We ran RPBE//rev-vdW-DF2 on adsorbed HCN on Si-terminated NbSi2(10-12) (remark: the same calculation in rev-vdW-DF2 missed its lab check on binding energies) and found that its Gibbs adsorption energy within the harmonic approximation at 200 °C and 10 Pa is -0.05 eV, its Gibbs adsorption energy within the harmonic approximation at 300 °C and 10 Pa is 0.21 eV and its Gibbs adsorption energy within the harmonic approximation at 400 °C and 10 Pa is 0.48 eV.

We ran detailed balance with unit sticking on rev-vdW-DF2 on AlCl2I on the mixed aluminum/nickel-terminated NiAl (110) surface (remark: this method missed its lab check on binding energies; a pose with a barely broken bond is lower; some starts fell apart, so it may be short-lived) and found that its log10 k_des(200 °C) in s⁻¹ is -1.9, its log10 k_des(300 °C) in s⁻¹ is 1.3 and its log10 k_des(400 °C) in s⁻¹ is 3.5.

When F in place of one Si atom in the top plane of the Si-terminated PtSi(011) surface (axes b < a < c, F relaxes off the site) is calculated with RPBE on rescaled rev-vdW-DF2 geometries (remark: the same calculation in rev-vdW-DF2 missed its lab check on pure metals; metastable, as the impurity lies over 1 eV lower away from the site), the substitutional formation energy E_f (μ_F from gaseous HF minus 1/2 H2, μ_Si from bulk solid Si) is 1.02 eV and the solute segregation energy (zero at the corresponding site 5.1 Å deep, negative where this site is more stable) is -1.56 eV.

When gaseous WH2⁺ (sextet, rearranged, cation of: tungsten dihydride) is calculated with ωB97M-V//ωB97X-D3(BJ), the E_elec(S = 3/2) − E_elec(S = 5/2) is 0.19 eV.

When the gas-phase reaction CoCp(CO)2 + Si(OH)4 → Co(OSi(OH)3)(CO)2 + CpH (second reactant: a molecular model of a silanol, in a model with no Si-H; surface modeled: silica) is calculated with transition-state theory with Eckart tunneling on PBE0-D3(BJ)//ωB97X-D3(BJ) (remark: not checked against measurements; needs a change of spin, so may be far slower), the log10 k (k in cm³ molecule⁻¹ s⁻¹, 100 °C, triplet path, high-pressure limit) is -25.4, the log10 k (k in cm³ molecule⁻¹ s⁻¹, 200 °C, triplet path, high-pressure limit) is -23.0, the log10 k (k in cm³ molecule⁻¹ s⁻¹, 300 °C, triplet path, high-pressure limit) is -21.4 and the log10 k (k in cm³ molecule⁻¹ s⁻¹, 400 °C, triplet path, high-pressure limit) is -20.3.

When a cyclo[C(CH2CH3)(SiCl)CHCHCHCH] adsorbate on Ni-terminated Ni2Si(100) in the δ phase (setting with b < a < c) is calculated with rev-vdW-DF2 (remark: this method missed its lab check), the formation energy relative to CH4(g), SiH4(g), HCl(g) and H2(g) is 3.87 eV.

We ran rev-vdW-DF2//r²SCAN+rVV10 on the reaction [C2H3O2]* + Ru(dmpd)2 → dmpd* + [C2H3O2]Ru(dmpd) (Ru(dmpd)2 = bis(2,4-dimethylpentadienyl)ruthenium) at a full inhibitor layer of acetic acid (bound by AcOH + NH2* → C2H3O2* + NH3; 4.3 per nm²) on a-Si3N4 with 4.3 NH2/nm² and 4.3 NH/nm² (supercell area of 1.16 nm²) (remark: not checked against measurements; from a constrained structure, not a true saddle; its edge-sharing tetrahedra may be unusually reactive; one patch of a glass that a learned potential made; the slab has a lower form) and found that its ΔETS (vs. separated reactants) is 4.93 eV and its Ea from the adsorbed state is 5.59 eV.

When an O atom (neighbours Ga at 1.88 Å (which has 5 O), Zn at 2.00 Å (5 O), In at 2.10 Å (5 O), In at 2.17 Å (5 O)) in InGaZnO4 with an amorphous structure (pristine, quenched model 1, 1 eV broadening, energies calibrated against the measured ZnO peak) is calculated with r²SCAN with a full core hole (remark: not checked against measurements; a learned potential made the glass), the cross section at the 1st of 3 maxima in the O K-edge NEXAFS spectrum is 0.69 Mb, the cross section at the 2nd of 3 maxima in the O K-edge NEXAFS is 1.07 Mb and the oxygen K-edge X-ray absorption cross section at peak 3 of 3 is 1.08 Mb.

When the product complex (PC) for the ligand exchange InCl3(g) + Zn(C2H5)2(g) → In(C2H5)Cl2(g) + Zn(C2H5)Cl(g) (spin-zero state) is calculated with PBE0-D3(BJ)//ωB97X-D3(BJ) (remark: not checked against measurements), the H_rel (298 K, separated reactants as zero) is -173.1 kJ/mol.

We ran rev-vdW-DF2 on Mo–CH3C(CH2)(CH3)N bond cleavage in adsorbed Mo(CH3C(CH2)(CH3)N) on Mo(111), with both fragments staying adsorbed (remark: this method puts whole depositions too far uphill) and found that its ΔE_rxn (species adsorbed separately) is 0.17 eV.

We ran r²SCAN+SOC + Boltzmann transport with a constant relaxation time on SrIn4 (No. 139) (r2SCAN-relaxed structure) (remark: the same calculation in r2SCAN missed its lab check on Hall coefficients for a constant mean free path; so anisotropic that a polycrystal's value can lie far from the mean) and found that its normal Hall coefficient at 295 K (low field along a, negative for n-type conduction) is 2.87 ×10⁻¹⁰ m³/C, its RH (ordinary, B → 0, B ∥ c, T = 295 K, negative if electron-like) is 9.65 ×10⁻¹⁰ m³/C and its directionally averaged low-field Hall coefficient R0 at T = 295 K is 5.13 ×10⁻¹⁰ m³/C.

When the gas-phase dissociative ionization e⁻ + Ga(MeCp) → Ga + MeCp⁺ + 2 e⁻ is calculated with CCSD(T)//ωB97X-D3(BJ) (remark: not checked against measurements; a ground state's spin is unsure), the 0 K thermochemical limit for the reaction is 11.67 eV.

When NH3-facilitated water attack on cluster-modeled InP (In(OH)2(H2O)-PH2) with In-P bond rupture in an aqueous medium (hydrolysis reaction, 3 additional explicit waters, etchant concentration 1 mol/L) is calculated with ωB97M-V/SMD//B3LYP-D4 (remark: this method missed its lab check; includes the metal's uptake of water; the metal may hold too few waters), the Gibbs free energy of the reactant complex relative to the separated reactants at 25 °C is -8.4 kJ/mol, the ΔG(TS1) vs. separated reactants (H transfer, 25 °C) is 84.1 kJ/mol, the G_INT − ΣG(isolated reactants) at 25 °C for the intact-bond intermediate with nothing new on the metal apart from water is 31.5 kJ/mol and the free energy of the product complex with respect to the isolated reactants at 25 °C is 22.7 kJ/mol.

When the reaction TiCl4(g) + 7/3 Al(CH3)3(g) + 7/2 H2(g) → TiAl(s) + 4/3 AlCl3(g) + 7 CH4(g) is calculated with optB88-vdW//rev-vdW-DF2 (remark: this method missed its lab check, putting depositions too far uphill), the ΔE_elec of reaction is -4.40 eV, the ΔrG at 200 °C, pi = 1 bar for every gas is -4.07 eV, the ΔrG at 300 °C, pi = 1 bar for every gas is -4.12 eV and the ΔrG at 400 °C, pi = 1 bar for every gas is -4.15 eV.

We ran rev-vdW-DF2 on r²SCAN+rVV10 geometries on the reaction Si-O + H2O → Si-OH + H-O of one molecule with one Si-O bond in a-SiO2 (normal density, bond-switching model) (for one representative 1.61 Å Si–O bond, attacked Si coordinated by 4 O, leaving O by 2 Si, Si–O–Si angle 166°) (remark: not checked against measurements; the glass is a bond-switching model) and found that its energy of the molecular precursor state relative to the gas-phase molecule plus the empty glass is -0.34 eV.

When the GSF configuration at 50% of the 1/6[11-2] slip vector on (111) in a chemically disordered fcc Ir0.75Rh0.25 alloy (no solute enrichment or depletion) is calculated with r²SCAN (remark: rough), the dilatation normal to the fault is 0.07 angstrom.

We ran HISS on a regular O atom near the interface of amorphous Al2O3 on amorphous InGaZn4O7 (6.7 Å into the amorphous InGaZn4O7 from interface 2, total charge +1, reaction: O-H → H on another O, sought towards the channel's middle) (remark: one path at one site in one model; not checked against measurements) and found that its forward energy barrier is 0.71 eV.

We ran optB88-vdW//rev-vdW-DF2 on the reaction Ru(PhEt)(chd)* + O* → Ru(chd)* + cyclo[C(CH2CH3)(O)CHCHCHCHCH]* on Ru(0001) precovered with 7.5 O per nm² (1.59 nm² cell, PhEt: ethylbenzene, chd: 1,3-cyclohexadiene) (remark: the same calculation in rev-vdW-DF2 missed its lab check on clean surfaces' barriers; only an estimate, as no saddle converged) and found that its E_act vs. separately adsorbed reactants is 1.70 eV.

We ran HSE06 + Boltzmann transport with a constant mean free path on BaIr2Si2 (P21/c) (r2SCAN structure, axes b < c < a) (remark: the same calculation in r2SCAN missed its lab check; so anisotropic that a polycrystal's value can lie far from the mean) and found that its apparent carrier concentration from the magnitude of the mean Hall coefficient at 295 K is 1.69 ×10²² cm⁻³ and its Hall mobility per nm of mean free path at 295 K is 0.999 cm²/Vs.

We ran r²SCAN+rVV10 on Sr-doped monoclinic ZrO2 (P21/c) with Sr on 3.12% of cation sites and charge-compensating vacancies on 1.56% of O sites (on a (001) polar-phase template at 0% epitaxial strain, in its own energetically favored orientation, one Zr31SrO63 quasirandom configuration) (remark: not checked against measurements) and found that its short lattice constant of the pseudocubic cell is 5.066 angstrom, its bpc (apc ≤ bpc ≤ cpc) is 5.281 angstrom and its long-axis lattice parameter of the pseudocubic cell is 5.290 angstrom.

We ran DFT-LDA on wurtzite AlN co-doped with Ca (12.5% of cation sites) and Ge (12.5% of cation sites) (stress-free, Al36Ca6Ge6N48 SQS supercell, one configuration) (remark: the same calculation in r2SCAN+rVV10 missed its lab check) and found that its thickness-mode electromechanical coupling coefficient kt² is 7.4 %.

We ran RPBE + a Boltzmann size-effect model on L12 Al3Lu (Pm-3m) (averaged over orientations, single crystal with fully diffuse surfaces) (remark: not checked against measurements; its bulk resistivity comes from a calculation that missed its lab check) and found that its film resistivity ρ at t = 5 nm, T = 295 K is 20.7 micro-ohm cm, its film resistivity ρ at t = 10 nm, T = 295 K is 15.2 micro-ohm cm, its film resistivity ρ at t = 20 nm, T = 295 K is 12.1 micro-ohm cm and its film resistivity ρ at t = 50 nm, T = 295 K is 10.2 micro-ohm cm.

When an In atom (bonded to 6 O at 2.15 to 2.32 Å) in In-Ga-Zn oxide (amorphous, 10:1:1 metal atomic ratio) (defect-free, melt-quenched sample 3) is calculated with r²SCAN with semicore states (remark: such values missed their lab check, which had only other elements; a learned potential made the glass), the ¹¹⁵In quadrupolar coupling constant C_Q is 89 MHz.

We ran GGA-PBEsol on adsorbed atomic N on the (111) surface of Cu (Fm-3m) (unreconstructed, with the A step (close-packed, with a square microfacet), on the vicinal (557) surface with terraces 12.4 Å wide, one N per 7.6 Å of step, with N at the step, in an hcp hollow, bonded to 2 Cu of the terrace and 1 Cu of the step's foot) and found that its height relative to the unrelaxed step edge is -0.99 angstrom, its lateral distance from the unrelaxed step edge (positive towards the lower terrace) is 3.04 angstrom and its shortest N-Cu interatomic distance is 1.81 angstrom.